Computed values

An ultrathin sheet of niobium disulfide in P6₃mc (1 ML) was studied in PBEsol, where its mean density of states in a window of roughly ±0.2 eV centred on E_F equals 0.598 states/eV per atom. The (100) surface of TaMnSi4 in C2/m (3.9 Å film) was studied in PBEsol, where its mean density of states in a window of roughly ±0.2 eV centred on E_F equals 0.757 states/eV per atom, its spin polarisation of the electronic states near the Fermi level equals 19.51 % and its highest spin moment of any atom equals 1.877 μ_B. The (001) surface of rock-salt HfC in Fm-3m (7.0 Å film) was studied in LDA, where its mean density of states in a window of roughly ±0.2 eV centred on E_F equals 0.170 states/eV per atom. Within LDA, the (0001) surface plane of Mn₃Sn in P6₃/mmc (film 8.6 angstroms in thickness) is found to have a mean density of states in a window of roughly ±0.2 eV centred on E_F of 1.257 states/eV per atom, a spin polarisation of the electronic states near the Fermi level of -7.85 % and a highest spin moment of any atom of 2.931 μ_B.